oxidation of the Cd–S bond in the CdS cluster model Cd(OH)(H2O)2-SH by H2O2 in aqueous solution, 3 further explicit waters, etchant at 1 mol/L, a second alternative to the lowest path found, multistep oxidation / r2SCAN-D4/SMD//B3LYP-D4 (remark: this method missed its lab check; a structure keeps a stray imaginary mode; the metal has fewer neighbors than in many solids, so may react far more easily than its film; the metal may hold too few waters; ωB97M-V's barriers on metals are below measured ones) / Gibbs energy barrier at 25 °C (largest rise from the reactants or any minimum reached first) 66.6 kJ/mol
Si-H bond scission in SiH2(SiH3)-H by F⁻ and NH4⁺ in aqueous solution (model of silicon), reactants plus 3 explicit H2O, preformed etchant complex conc. 1 M, associative mechanism / LC-ωPBE-D3(BJ)/SMD//B3LYP-D4 (remark: this method missed its lab check) / Gibbs energy barrier at 25 °C (largest rise from the reactants or any minimum reached first) 97.4 kJ/mol / log10 of the Eyring rate per bond in s⁻¹ (25 °C, 1 mol/L of preassociated etchant) -4.3
H3PO4-mediated Sc–N bond scission in the ScN model cluster ScF2(H2O)-NHSc(OH)2(H2O) in water, alternative path (not the lowest found) with the incoming ligand adding to the metal first, 3 extra explicit waters, 1 M etchant / r2SCAN-D4/SMD//B3LYP-D4 (remark: this method missed its lab check; the metal has fewer neighbors than in many solids, so may react far more easily than its film; the metal may hold too few waters; ωB97M-V's barriers on metals are below measured ones; forms with a further bridge, which can be much lower, were left out) / Gibbs energy barrier at 25 °C (largest rise from the reactants or any minimum reached first) 53.9 kJ/mol
aqueous Si–N hydrolysis of the Si(NH2)2(OH)-NHSiH3 cluster model of SiN_x with water as the attacking species, microsolvated by 4 additional waters, in pure water, associative channel, not the lowest located / r2SCAN-D4/SMD//B3LYP-D4 (remark: this method missed its lab check; ωB97M-V's Si-N barriers are far below those from measured etch rates) / Gibbs energy barrier at 25 °C (largest rise from the reactants or any minimum reached first) 40.5 kJ/mol
the aqueous cleavage of the Si-N bond of SiF3-NHSiH3 (a cluster model of silicon nitride) by OH⁻, 1 further explicit water, etchant at 1 mol/L, associative path / DLPNO-CCSD(T)/CBS//B3LYP-D4 plus ωB97M-V/SMD solvation (remark: this method missed its lab check; with so few waters the barrier may be far off; ωB97M-V's Si-N barriers are far below those from measured etch rates) / Gibbs energy barrier at 25 °C (largest rise from the reactants or any minimum reached first) 76.0 kJ/mol / log10 of the Eyring rate per bond in s⁻¹ (25 °C, 1 mol/L of etchant) -0.5
acetic-acid-assisted wet-etch step in which water cleaves the Si-O bond of Si(OSiH3)3-OH, a cluster representing SiO2, 3 extra explicit H2O, [etchant] = 1 M, associative pathway / PBE0-D3(BJ)/SMD//B3LYP-D4 (remark: this method missed its lab check) / Gibbs energy barrier at 25 °C (largest rise from the reactants or any minimum reached first) 66.0 kJ/mol / log10 of the Eyring rate per bond in s⁻¹ (25 °C, 1 mol/L of etchant) 1.2
the aqueous cleavage of the Si-O bond of Si(CH3)(OH)2-OSiH3 (a cluster model of a low-k organosilicate) by OH⁻, 4 further explicit waters, etchant at 1 mol/L, associative path / LC-ωPBE-D3(BJ)/SMD//B3LYP-D4 (remark: this method missed its lab check) / Gibbs energy barrier at 25 °C (largest rise from the reactants or any minimum reached first) 68.2 kJ/mol / log10 of the Eyring rate per bond in s⁻¹ (25 °C, 1 mol/L of etchant) 0.8
H3PO4-mediated Si–O bond scission in the SiO2 model cluster SiF3-OSiF3 in water, 3 extra explicit H2O, [etchant] = 1 M, associative pathway / PBE0-D3(BJ)/SMD//B3LYP-D4 (remark: this method missed its lab check) / Gibbs energy barrier at 25 °C (largest rise from the reactants or any minimum reached first) 36.2 kJ/mol / log10 of the Eyring rate per bond in s⁻¹ (25 °C, 1 mol/L of etchant) 6.5
aqueous cleavage of the Zn-O bond of Zn(OH)(H2O)2-OSn(OH)3 (a cluster model of an oxide of In, Ga, Zn or Sn, such as IGZO or ITO) by HF with H3O⁺, with 3 extra waters treated explicitly, 1 mol L⁻¹ preassembled etchant, metal first coordinates the incoming group / PBE0-D3(BJ)/SMD//B3LYP-D4 (remark: this method missed its lab check; the metal has fewer neighbors than in many solids, so may react far more easily than its film; the metal may hold too few waters; ωB97M-V's barriers on metals are below measured ones; forms with a further bridge, which can be much lower, were left out) / Gibbs energy barrier at 25 °C (largest rise from the reactants or any minimum reached first) 30.0 kJ/mol / log10 of the Eyring rate per bond in s⁻¹ (25 °C, 1 mol/L of preassociated etchant) 7.5
Si–Si scission by aqueous HF/H3O⁺ in SiH(SiH3)(OH)-SiH3 (Si cluster model), reactants plus 3 explicit H2O, preformed etchant complex conc. 1 M, associative mechanism / PBE0-D3(BJ)/SMD//B3LYP-D4 (remark: this method missed its lab check) / Gibbs energy barrier at 25 °C (largest rise from the reactants or any minimum reached first) 111.3 kJ/mol / log10 of the Eyring rate per bond in s⁻¹ (25 °C, 1 mol/L of preassociated etchant) -6.7
HF-mediated Cd–Te bond scission in the CdTe model cluster Cd(OH)(H2O)2-TeH in water, microsolvated by 3 extra waters, 1 mol/L etchant, metal binds the entering ligand first / r2SCAN-D4/SMD//B3LYP-D4 (remark: this method missed its lab check; the metal has fewer neighbors than in many solids, so may react far more easily than its film; the metal may hold too few waters; ωB97M-V's barriers on metals are below measured ones) / Gibbs energy barrier at 25 °C (largest rise from the reactants or any minimum reached first) 69.2 kJ/mol / log10 of the Eyring rate per bond in s⁻¹ (25 °C, 1 mol/L of etchant) 0.7
Si–N bond cleavage in the silicon nitride cluster model Si(NHSiH3)2(OH)-NHSiH3 by F⁻ with NH4⁺ in aqueous solution, reactants plus 3 explicit H2O, preformed etchant complex conc. 1 M, associative mechanism / PBE0-D3(BJ)/SMD//B3LYP-D4 (remark: this method missed its lab check; ωB97M-V's Si-N barriers are far below those from measured etch rates) / Gibbs energy barrier at 25 °C (largest rise from the reactants or any minimum reached first) 49.0 kJ/mol / log10 of the Eyring rate per bond in s⁻¹ (25 °C, 1 mol/L of preassociated etchant) 4.2
Ge–Ge bond scission by OH⁻ in water for the germanium model cluster GeH2(GeH3)–GeH3, extra explicit H2O: 4, etchant: 1 mol/L, pathway: direct, no adduct / ωB97M-V/C-PCM//B3LYP-D4 (remark: this method missed its lab check; ωB97M-V's barriers for Ge and SiGe are far above those from measured etch rates) / Gibbs energy barrier at 25 °C (largest rise from the reactants or any minimum reached first) 103.0 kJ/mol / log10 of the Eyring rate per bond in s⁻¹ (25 °C, 1 mol/L of etchant) -5.3
aqueous Si–N hydrolysis (cluster: SiF3-N(CH3)2, model for: SiCN, reagent: H2O, assisting species: H3PO4), 3 extra explicit H2O, [etchant] = 1 M, associative pathway / r2SCAN-D4/SMD//B3LYP-D4 (remark: this method missed its lab check; rough, as its top isn't a saddle; ωB97M-V's Si-N barriers are far below those from measured etch rates) / Gibbs energy barrier at 25 °C (largest rise from the reactants or any minimum reached first) 59.2 kJ/mol / log10 of the Eyring rate per bond in s⁻¹ (25 °C, 1 mol/L of etchant) 2.4
the aqueous cleavage of the Si-H bond of Si-H at a corner of a ten-atom cage cut from silicon and capped with H, as on a (111) face (a cluster model of silicon) by NH2O⁻, 3 further explicit waters, etchant at 1 mol/L, associative path / PBE0-D3(BJ)/SMD//B3LYP-D4 (remark: this method missed its lab check) / Gibbs energy barrier at 25 °C (largest rise from the reactants or any minimum reached first) 101.5 kJ/mol / log10 of the Eyring rate per bond in s⁻¹ (25 °C, 1 mol/L of etchant) -5.0
aqueous oxidation of the Si-Si bond of Si(OH)3-SiH2PH2 (a cluster model of phosphorus-doped silicon) by H2O2, stepwise oxidative pathway, 1 M etchant, 3 added explicit waters / ωB97M-V/SMD//B3LYP-D4 (remark: this method missed its lab check) / Gibbs energy barrier at 25 °C (largest rise from the reactants or any minimum reached first) 104.6 kJ/mol / log10 of the Eyring rate per bond in s⁻¹ (25 °C, 1 mol/L of etchant) -5.5 / log10 of the second-order Eyring rate constant per bond in L mol⁻¹ s⁻¹ (25 °C, dilute limit) -5.5